First-principles data

Formula	Symmetry	System	Method	Remark	Result
amorphous SiO2 with 4.1 OH per nm²	-	etch step (*O)3SiCl + HCl(g) → (*O)2SiCl2 + *OH (HCl breaking the Si-O back bond), at the Si that starts bonded to O at 1.61, O at 1.62, O at 1.64 and Cl at 2.04 Å, whose 1.64 Å bond breaks, 1.45 nm² cell	HSE06-D3(BJ)//r2SCAN+rVV10 with a CCSD(T) cluster correction	r2SCAN+rVV10 missed its lab check on barriers; one patch of a glass that a learned potential made; one site of one small amorphous model; the reference surface relaxed to a lower form; the surface is metastable, as it has a lower form	activation barrier (from the adsorbed state) 1.55 eV; transition-state energy (relative to the separated reactants) 1.10 eV; reverse barrier 1.63 eV
O vacancy in low-density a-InGaZnO4 (density 5.53 g/cm³)	-	168-atom sample no. 5	DD-PBE0	a learned potential made the glass; not checked against measurements; corrected for the glass's own relaxation	long-range migration barrier from the deepest site (charge +2) 1.60 eV
an isolated pair of neutral Rh and Ta atoms	-	lowest electronic state found, relative to the separate atoms	scalar-relativistic MP2	not checked against measurements; lacks spin-orbit coupling, which matters here; less sure, as one determinant describes the pair poorly	interaction energy (1.1 Å apart) 127.6 eV
amorphous MoO3 with an OH density of 4.1 nm⁻², as a model of native Mo oxide	-	reaction Ru(dmpd)2 → Ru(dmpd)* + dmpd* (Ru(dmpd)2 = bis(2,4-dimethylpentadienyl)ruthenium), 1.46 nm² cell, gas at 10 Pa	transition-state theory on r2SCAN+rVV10	this method missed its lab check on sticking probabilities; a structure isn't fully relaxed; from a constrained structure, not a true saddle; includes a surface proton's move; its electronic state is in doubt; one patch of a glass that a learned potential made; the product can fall back, so it assumes a further step that takes 1 s; with estimated vibrations	log10 of the net rate per site in s⁻¹, ignoring competing reactions (150 °C) -19.8; log10 of the net rate per site in s⁻¹, ignoring competing reactions (250 °C) -18.8; log10 of the net rate per site in s⁻¹, ignoring competing reactions (350 °C) -18.7; log10 of the net rate per site in s⁻¹, ignoring competing reactions (450 °C) -18.6
SiCl2I adsorbed on Si-terminated ZrSi2(021) (axes c < a < b)	-	-	optB88-vdW//rev-vdW-DF2	the same calculation in rev-vdW-DF2 missed its lab check	formation energy (against HCl(g), SiH4(g), HI(g) and H2(g)) -3.59 eV
silicon	Fd-3m	in shear on (110) along [1-10], other stresses relaxed	r²SCAN	-	strain energy (at 21% shear strain) 137.6 meV/atom; strain energy (at 24.5% shear strain) 181.0 meV/atom; strain energy (at 28% shear strain) 227.4 meV/atom; strain energy (at 31.5% shear strain) 276.2 meV/atom; strain energy (at 35% shear strain) 326.3 meV/atom; strain energy (at 38.5% shear strain) 377.2 meV/atom
bare W(110) slab	-	reaction Ru(dmpd)2 → Ru(dmpd)* + dmpd* (Ru(dmpd)2 = bis(2,4-dimethylpentadienyl)ruthenium), 1.13 nm² cell	r2SCAN+rVV10	not checked against measurements	reaction energy (from the separated reactants to the adsorbed products) -5.63 eV
aqueous acid attack by H3O⁺ on cluster-modeled SiCN (Si(OH)3-NHSi(CH3)3) with hydrolytic Si-N bond rupture	-	3 further explicit waters, etchant at 1 mol/L, associative path	PBE0-D3(BJ)/SMD//B3LYP-D4	this method missed its lab check; the change with temperature is unreliable; ωB97M-V's Si-N barriers are far below those from measured etch rates	log10 of the Eyring rate per bond in s⁻¹ (80 °C, 1 mol/L of etchant) 5.6; log10 of the Eyring rate per bond in s⁻¹ (160 °C, 1 mol/L of etchant) 4.9
clean GaAs(001)-β2(2×4)	-	reaction Ga(C2H5)3(g) → Ga(C2H5)2* + C2H5* (dissociative adsorption) at the two atoms of one dimer (bare As and bare As), the dimer is a top one, 2.55 nm² cell	RPBE//r2SCAN+rVV10	r2SCAN+rVV10 missed its lab check on barriers	activation barrier (from the adsorbed state) 1.36 eV; transition-state energy (relative to the separated reactants) 1.76 eV; reverse barrier 1.82 eV; overall barrier (largest rise from any state to a later one) 1.76 eV
BH3 on B/Mo(110) at an B precoverage of 23.2 atoms/nm²	-	1.12 nm² cell	optB88-vdW//rev-vdW-DF2	the same calculation in rev-vdW-DF2 missed its lab check on clean surfaces	adsorption energy (negative if bound) -1.90 eV; change in adsorption energy from the clean surface (positive if weaker) 0.91 eV
gas-phase reaction InI3 → InI2 + I	-	-	r2SCAN-D4//PBE0-D3(BJ)	not checked against measurements	bond dissociation enthalpy at 298 K 237.5 kJ/mol
amorphous Ta2O5 with 4.7 OH per nm²	-	reaction MoOCl4 → MoOCl3* + Cl* (with one of the surface's O pulled off it and onto the Mo), 1.27 nm² cell	HSE06-D3(BJ)//r2SCAN+rVV10	r2SCAN+rVV10 missed its lab check on barriers; a lower path may exist; one patch of a glass that a learned potential made; the slab has a lower form	transition-state energy (relative to the separated reactants) -1.53 eV
dissociation of cyclo[CH2CH2CH2CHCH]* into cyclo[CH2CH2CHCHCH]* and H* on the Si-terminated PtSi(011) surface (axes b < a < c)	-	-	harmonic transition-state theory on RPBE//rev-vdW-DF2	no saddle, as the path falls straight to the products	log10 of the forward rate constant in s⁻¹ (200 °C) 2.1; log10 of the forward rate constant in s⁻¹ (300 °C) 4.1; log10 of the forward rate constant in s⁻¹ (400 °C) 5.4; log10 of the backward rate constant in s⁻¹ (300 °C, per site at unit coverages) 3.8; log10 of the reaction probability per collision from the gas (300 °C) -6.6
NH2NH adsorbed on Ru(0001) precovered with 1.3 (Cp) per nm²	-	1.59 nm² cell	RPBE//rev-vdW-DF2	the same calculation in rev-vdW-DF2 missed its lab check on clean surfaces; the clean surface's cell may differ in width	change in adsorption energy from the clean surface (positive if weaker) 0.26 eV
beta-molybdenum trichloride	-	-	optB88-vdW//rev-vdW-DF2	open d shells are described poorly without a U; only collinear orders in a small cell were searched	net magnetic moment per formula unit 0.00 μB; largest atomic moment 1.24 μB
rutile SnO2	P42/mnm	F on O's site next to a vacancy of Sn, charge -2, spin 1/2, about C1 symmetry, nucleus: Sn with 6 O at 1.93 to 2.12 Å, 2.1 Å from the atom with the most spin	HSE06	-	net spin on the atom (in its Voronoi cell) -0.005 electrons; net s spin on the atom (in its PAW sphere) -0.004 electrons; net p spin on the atom (in its PAW sphere) -0.007 electrons; net d spin on the atom (in its PAW sphere) -0.001 electrons; net f spin on the atom (in its PAW sphere) 0.002 electrons
[Fe(H2O)6]³⁺(aq) + CH4N2S(aq) ⇌ [Fe(CH4N2S)(H2O)5]³⁺(aq) + H2O	-	ligand, in any protonation state: thiourea	PBE0-D3(BJ)/SMD//B3LYP-D4 with 12 explicit outer waters	the same calculation in ωB97M-V/SMD missed its lab check; the method's mean absolute error on like measurements is 2.2 log units; a structure keeps a stray imaginary mode	log10 of the binding constant at 25 °C 0.6
rutile phase of TiO2	-	(111) film at +0.5% biaxial strain, space group C2, the ideal rutile cell's axes a ≤ b, single domain at 0 K and fixed strain	PBEsol	the same calculation in r2SCAN+rVV10 missed its lab check; its symmetry isn't settled; undoped rutile TiO2 comes out much too soft	mean static permittivity 435; static permittivity normal to the film 476; static permittivity along a 246; static permittivity along b 246; static permittivity along c 810
single W atom on freestanding graphene with a V3 defect	-	where it lands	r2SCAN+rVV10	this method missed its lab check	distance from the sheet's mid-plane 0.35 Å
monoclinic hafnium oxide	P2_1/c	oxygen-site nitrogen neighboring hafnium-site magnesium (N_O–Mg_Hf), charge +2, at a 3-fold site of O, C1 symmetry	r²SCAN	-	bond length N-O (the shortest at the defect) 1.317 Å; net spin moment 1 μB
bare monoclinic ZrO2(-111)	-	Hf atom (in Cl2Hf; bonded to 2 Cl, and to 3 O of the surface) of the adsorbed product of the step HfCl3* → HfCl2* + Cl* (earlier: HfCl4 dissociates at its bond to Cl), coverage 0.75 per nm²	HSE06 ΔSCF on r2SCAN+rVV10 geometries	not checked against measurements; the product may have lower forms; less sure for a transition metal in a compound	core-level Hf 4f7/2 binding-energy shift (relative to Hf bonded to 4 Cl in gaseous HfCl4) -2.31 eV
gaseous OsI2⁺	-	sextet, cation of: osmium diiodide	PBE0-D3(BJ)//ωB97X-D3(BJ)	-	electronic energy of the quartet relative to the sextet 0.27 eV
Nb6Zn7	R-3m	r2SCAN structure	LAK + Boltzmann transport with a constant mean free path	the same calculation in r2SCAN missed its lab check	ordinary weak-field Hall coefficient at 295 K (negative if electron-like) (field along a) 5.58 ×10⁻¹⁰ m³/C; ordinary weak-field Hall coefficient at 295 K (negative if electron-like) (field along c) -25.3 ×10⁻¹⁰ m³/C; ordinary weak-field Hall coefficient at 295 K (negative if electron-like) (averaged over directions) -4.70 ×10⁻¹⁰ m³/C
polar orthorhombic (Pca21) ZrO2 with Ba on 3.12% of the cation sites and compensating vacancies on 1.56% of the O sites	-	clamped to the polar phase's (111) plane at +3% biaxial strain, in its own lowest orientation, one quasi-random Zr31BaO63 cell	r2SCAN+rVV10	not checked against measurements	energy relative to the polar Pca21 film 0.0 meV per formula unit
NH2* → NH* + H* on Co(0001)	-	-	r2SCAN+rVV10//rev-vdW-DF2	the same calculation in rev-vdW-DF2 missed its lab check	activation barrier from the adsorbed reactant 0.76 eV
IrSi(011) (axes b < a < c), Si-terminated, with an atomic Cl adlayer	-	1.57 nm² cell	rev-vdW-DF2	not checked against measurements; the surface itself rearranges; may be far too high, as forms that rebuild the surface were set aside	mean formation energy per adsorbate (12.7 per nm², against Cl2(g)) -1.23 eV; mean formation energy per adsorbate (13.3 per nm², against Cl2(g)) -1.14 eV
MgF2 (110)	-	reaction Mg(NH3)* + NH3(g) → Mg(NH3)2* at a top Mg atom (originally bonded to 5 F), 1.58 nm² cell	rev-vdW-DF2//r2SCAN+rVV10	not checked against measurements; a state may be metastable	reaction energy of the ligand's uptake -0.08 eV
AlN	F-43m	slip by 1/6[11-2] on (111), in the glide set	r²SCAN	-	slip vector length 1.784 Å
gaseous SnClBr2	-	name: dibromochlorotin	binary-encounter-Bethe (BEB) theory on Hartree-Fock orbitals with an ωB97M-V threshold	not checked against measurements	total electron-impact ionization cross section at 70 eV 14.2 Å²; total electron-impact ionization cross section at 100 eV 13.3 Å²; total electron-impact ionization cross section at 200 eV 9.90 Å²; total electron-impact ionization cross section at 500 eV 5.53 Å²; total electron-impact ionization cross section at 1000 eV 3.28 Å²
gas-phase dissociative ionization e⁻ + RuMe(CO) → Ru(CO) + CH3⁺ + 2 e⁻	-	-	CCSD(T)//ωB97X-D3(BJ)	not checked against measurements; some of this molecule's thresholds have a large triples correction	thermochemical threshold energy at 0 K 12.19 eV
gas-phase reaction SiH3(NHMe) → SiH4 + HN=CH2	-	-	ωB97M(2)//PBE0-D3(BJ)	not checked against measurements	activation enthalpy at 298 K (one step) 344.6 kJ/mol
amorphous In-Ga-Zn oxide (In:Ga:Zn = 1:3:6)	-	Zn atom (bonded to 4 O; 3.84 Å from the defect) at an O vacancy holding two H (charge 0; as two H on metals; the missing O was bonded to 1 Ga and 3 Zn; nearest metals Ga at 1.9 Å, Zn at 2.0 Å, Zn at 2.0 Å, Zn at 2.3 Å and Ga at 3.4 Å)	HSE06 on r2SCAN geometries	such values missed their lab check; a learned potential made the glass; the sign means little, as η is near 1	quadrupole coupling C_Q of ⁶⁷Zn 22.4 MHz